Calculated properties

- rhombohedral LaAlO3, Hf-for-Al substitution, chemical potentials referenced to the elemental phases: rev-vdW-DF2 with HSE06 band edges (remark: not checked against measurements) formation energy with the Fermi level at midgap -0.29 eV, q minimizing the formation energy E_f(q) at E_F = E_g/2 above the VBM 1 e